At the DD-PBE0 level, F on O's site in amorphous Ga-Zn oxide (Ga:Zn = 1:2) (at an O site originally bonded to Ga at 1.87 Å, Zn at 1.99 Å, Zn at 2.20 Å, Zn at 2.21 Å) (remark: a learned potential made the glass; not checked against measurements; one site in one model) shows a reaction energy E$_r$ for occupying the vacant O site from ½F$_2$ (charge state going from 0 to +1, electron chemical potential at the CBM, negative if downhill) of -3.37 eV and a reaction energy E$_r$ for occupying the vacant O site from ½F$_2$ (charge state going from +2 to +1, electron chemical potential at the CBM, negative if downhill) of -5.65 eV.
According to r2SCAN+rVV10, monoclinic (P21/c) ZrO2 with Si on 3.12% of the cation sites (stress-free, one quasi-random Zr31SiO64 cell) (remark: not checked against measurements) has a mean electronic dielectric constant of 4.82.
According to r2SCAN molecular dynamics, one impact of a neutral 48 eV Ar atom on (0001) surface of graphite (incident along the normal, aimed at a point 0.1 Å from the middle of the widest gap between the top atoms, on a line that passes 1.32 Å from C at the top and 1.36 Å from C at the top, slab at 0 K) (remark: not checked against measurements; one trajectory, not a mean) has a number of substrate bonds left broken of 0.00.
At the LC-ωPBE-D3(BJ)/SMD//B3LYP-D4 level, Si(OH)$_3$–OSiF$_3$ + H2O (aqueous Si–O cleavage assisted by H$_3$PO$_4$, SiO$_2$ cluster model) (microsolvated by 3 extra waters, 1 mol/L etchant, associative route) (remark: this method missed its lab check) shows a G(reactant complex) − G(separated reactants) at 25 °C of 9.7 kJ mol⁻¹, a Gibbs free energy of the first transition state (Si-O bond formation) relative to the separated reactants at 25 °C of 54.9 kJ mol⁻¹, a Gibbs free energy of the first intermediate (adduct) relative to the separated reactants at 25 °C of 50.6 kJ mol⁻¹, a ΔG(separated reactants → adduct Int2) at 25 °C of 59.0 kJ mol⁻¹, a ΔG‡ for Si-O cleavage with H transfer via TS3 measured from the separated reactants at 25 °C of 80.5 kJ mol⁻¹ and a Gibbs free energy of the product complex relative to the separated reactants at 25 °C of 34.5 kJ mol⁻¹.
At the r2SCAN+rVV10 level, polar orthorhombic ZrO$_2$ (space group 29) with cation-site Al at 6.25% and compensating O vacancies on 1.56% of the O sublattice (single-domain (111) epitaxial film at -1% in-plane biaxial strain, single Zr$_{30}$Al$_2$O$_{63}$ SQS, 1 ∥ long axis, 3 ∥ polarization defined relative to the fluorite phase) (remark: the polar phase is strongly distorted; functionals disagree widely) shows a clamped-ion piezoelectric constant e33 of 0.54 C/m² and a relaxed-ion minus clamped-ion piezoelectric constant e33 of -2.78 C/m².
At the rev-vdW-DF2//r2SCAN+rVV10 level, the reaction Zn* + 2 F* + 2 Htfac(g) → Zn vacancy + Zn(tfac)2(g) + 2 HF(g) (tfac = trifluoroacetylacetonate) at a top Zn atom (originally bonded to 4 F and 1 O) on fluorinated wurtzite ZnO(10-10), with 11.9 F per nm² (1.34 nm² cell) (remark: r2SCAN+rVV10 missed its lab check on which materials etch; the surface is metastable, as it has a lower form) shows an overall reaction energy per removed atom of 1.37 eV.
At the rev-vdW-DF2 level, the reaction CH3CH2CH3* → CH3CHCH3* + H* on Si-terminated NiSi2(111) (remark: not checked against measurements) shows a Δ$_r$E for separately adsorbed species of -0.37 eV.
At the HISS level, the point defect V$_{N}$ in 2H-aluminum nitride (M$_{tot}$ = 0 μ_B at q = +1, M$_{tot}$ = 1 μ_B at q = 0) (remark: such barriers missed their lab check, and real ones can be far lower) shows a nonradiative electron capture barrier in the Marcus approximation, charge state +1 before capture of 0.14 eV.
At the ωB97M-V/SMD//B3LYP-D4 level, the aqueous reaction of water with the SiGe model cluster Si(OH)$_3$-GeH$_3$ that breaks the Si–Ge bond (3 additional explicit water molecules, pure water, associative mechanism) (remark: this method missed its lab check; the change with temperature is unreliable; ωB97M-V's barriers for Ge and SiGe are far above those from measured etch rates) shows an overall free-energy barrier ΔG‡ (80 °C, largest climb from the reactants or any earlier minimum) of 89.6 kJ mol⁻¹, a decadic logarithm of the Eyring–Polanyi rate per bond in s⁻¹ at 80 °C in neat water of -0.4, an overall free-energy barrier ΔG‡ (160 °C, largest climb from the reactants or any earlier minimum) of 104.4 kJ mol⁻¹ and a decadic logarithm of the Eyring–Polanyi rate per bond in s⁻¹ at 160 °C in neat water of 0.4.
At the scalar-relativistic r2SCAN level, an isolated pair of neutral P and Cr atoms (lowest electronic state found, spin-unrestricted) shows a number of spin-up minus spin-down electrons with the atoms 0.5 Å apart of 1, a number of spin-up minus spin-down electrons with the atoms 0.8 Å apart of 3, a number of spin-up minus spin-down electrons with the atoms 0.9 Å apart of 3, a number of spin-up minus spin-down electrons with the atoms 1 Å apart of 1, a number of spin-up minus spin-down electrons with the atoms 1.1 Å apart of 3 and a number of spin-up minus spin-down electrons with the atoms 1.2 Å apart of 3.
According to PBE0-D3(BJ)//ωB97X-D3(BJ), the dissociative attachment process e + Al(CF$_3$)Cl → Cl + Al(CF$_3$)⁻ in the gas phase (remark: not checked against measurements) has a thermochemical threshold at 0 K of 2.77 eV.
According to rev-vdW-DF2, the band of the scissor of GeH2 bonded to two Si (one mode per cell) at the reacting site before the step Cl* + H* → HCl(g) (with one atom from each of two neighbouring top atoms that aren't dimerised (GeH-Cl and GeH-H); each site atom also has an outer H) on Si(001)-(2×1) surface terminated with hydrogen except at the reaction site (cell area 2.4 nm²) has a harmonic frequency ω of 807 1/cm.
At the PBE0-D3(BJ)/SMD//B3LYP-D4 with no outer waters and a literature proton hydration energy level, the aqueous equilibrium [CoCl5(H2O)]²⁻ ⇌ [CoCl5(OH)]³⁻ + H⁺ (remark: the same calculation in ωB97M-V/SMD missed its lab check; the method's mean absolute error on like measurements is 4.1 log units; a closed shell was kept, though an open one is lower; a species may have a lower form) shows a negative base-10 logarithm of the acid dissociation constant at 25 °C of 19.6.
According to r2SCAN+rVV10, SrZrO$_3$ (perovskite) (SG Pnma, σ$_{ij}$ = 0, pseudocubic a ≤ b ≤ c) has a cell length a of 4.095 Å, a unit-cell edge length b of 4.103 Å, a c-axis lattice constant of 4.103 Å and a V/f.u. of 68.93 Å^3.
At the r2SCAN meta-GGA level, a Ge dangling bond (backed by two Si and one Ge) with added H near the interface of SiO2 on relaxed Si0.75Ge0.25(001) (0.9 Å into the Si0.75Ge0.25 from interface 1) (remark: one site in one model; this method missed its lab check) shows a germanium-hydrogen bond length, charge state 0 of 1.534 Å, a harmonic ν(Ge-H) at charge state 0 of 2075 1/cm, a Ge-H stretch wavenumber with anharmonic correction, charge 0 of 2006 1/cm, a harmonic Ge–D stretching frequency, charge state 0 of 1478 1/cm and an anharmonic Ge-D stretching frequency, charge state 0 of 1443 1/cm.
According to r2SCAN meta-GGA, the Ru vacancy on Si-terminated CsCl-type RuSi(210) (ideal cut, lowest-energy termination) (remark: not checked against measurements; this ideal face wouldn't be stable in equilibrium) has an effective formation energy (stoichiometric bulk reference, 300 °C) of -0.35 eV.